We ran r2SCAN + spin-orbit coupling on C20H14F2N2 [No. 14] and found that its spin-splitting energy ΔE (VB) is 0.00 meV, its valence-band linear Rashba/Dresselhaus spin-splitting coefficient is 0.00 eV Å, its conduction band spin-splitting energy is 0.00 meV and its spin-splitting coefficient α for conduction electrons is 0.00 eV Å. When ZrPd8Zn2 intermetallic [No. 12] is calculated with r²SCAN, the bare conduction-electron plasma energy E_p is 3.27 eV, the smallest eigenvalue of the unscreened plasma frequency tensor is 2.84 eV, the Q_LSP (−ε′/ε″) at 633 nm is 0.13, the solar absorptivity of the opaque material is 38 %, the light transmittance τ_v of a 10 nm layer is 20 % and the width of the energy range where the principal components of Re ε differ in sign is 0.00 eV. We ran r2SCAN+rVV10 on NaLiAl2Te4 (sodium lithium aluminum telluride) [No. 82] and found that its computed direct band gap with SOC is 2.60 eV. When CaIrGa4 [Pmma] is calculated with r²SCAN, the EFG V_zz (Ca) is -2.38 ×10²¹ V/m², the electric field gradient asymmetry η at the calcium nucleus is 0.96, the magnitude of the Ca quadrupole coupling constant is 2.35 MHz and the highest ν_NQR(Ca) is 0.453 MHz. When C6H4Cl8N2P4 [P21/c] is calculated with r2SCAN+rVV10, the mean Bader effective charge Q_B of C is 0.11 e, the mean Bader effective charge Q_B of H is 0.08 e, the mean Bader effective charge Q_B of P is 1.80 e, the mean Bader effective charge Q_B of N is -1.86 e and the mean Bader effective charge Q_B of Cl is -0.56 e. We ran r²SCAN on C3H5N9O4 [No. 11] and found that its r2SCAN gap without SOC is 1.79 eV. When Tl2PtCl6 (thallium platinum chloride) [No. 225] is calculated with r2SCAN+rVV10, the electron DOS mass m_de is 1.3 m₀, the electron effective density of states (Nc) at 300 K is 3.7e+19 per cm³, the energy difference between the first and second conduction bands is 0.93 eV, the m_h is 1.6 m₀, the valence-band density-of-states effective mass is 15 m₀ and the effective DOS N_v (T = 300 K) is 1.5e+21 per cm³. We ran r²SCAN on Zr2Au2In [P4/mbm] and found that its real part of the relative permittivity at 633 nm is 2.8 and its optical dielectric constant (imaginary part, 633 nm) is 22. We ran r²SCAN on Y2CTe [R-3m] and found that its average Bader volume of Y is 15.2 Å3, its average Bader volume of C is 22.7 Å3 and its average Bader volume of Te is 36.5 Å3. We ran r²SCAN on Sr2Pd5Zn5 intermetallic [No. 47] and found that its 450 nm reflectance is 51 %, its 550 nm reflectance is 59 %, its 633 nm reflectance is 65 % and its 650 nm reflectance is 66 %. When La2NiRhBi4 [P-4m2] is calculated with r2SCAN+rVV10, the mean Bader effective charge Q_B of La is 1.48 e, the mean Bader effective charge Q_B of Ni is -0.31 e, the mean Bader effective charge Q_B of Rh is -0.81 e and the mean Bader effective charge Q_B of Bi is -0.46 e. We ran r²SCAN on TiNbWIr intermetallic [No. 216] and found that its real part of the relative permittivity at 633 nm is -10 and its optical dielectric constant (imaginary part, 633 nm) is 46. When MgPd4Ga2 [Cc] is calculated with r²SCAN, the ΔH_f is -0.6 eV per atom. We ran r2SCAN shifted to the HSE06 gap on PbPuF6 (lead plutonium fluoride) [No. 166] and found that its refractive index n (λ → ∞) is 1.48, its optical permittivity ε_opt is 2.18, its n(589 nm) is 1.49, its long-wavelength Δn is 0.021, its birefringence at 589 nm is 0.022 and its Abbe value is 37. When Ca5Mg3 intermetallic [No. 140] is calculated with r²SCAN, the ρ × λ (worst axis) is 17.3 ×10⁻¹⁶ Ω m². When LiZn2V3O8 (lithium zinc vanadium oxide) [No. 15] is calculated with r2SCAN+U, the formation energy relative to the convex hull is 15 meV atom⁻¹ and the mass per unit volume is 4.86 g/cm³.